compound, symmetry, system, experiment, theory, mean electron effective mass [m_e]
zinc-blende ZnS, F-43m, at 6 GPa, "ZnS (zincblende, F-43m) at ambient pressure: electron mass 0.34 m_e (average mass at zone centre)", PBEsol+D3, 0.18